Computed values

1. cubic GdIn$_3$ (Pm-3m): HSE06+D3 enthalpy of formation -0.58 eV per atom
2. CdI2-type VCl2 (P-3m1): vdW-DF-cx enthalpy of formation -1.33 eV per atom [experimental value: formation enthalpy -452 kJ/mol (298 K)]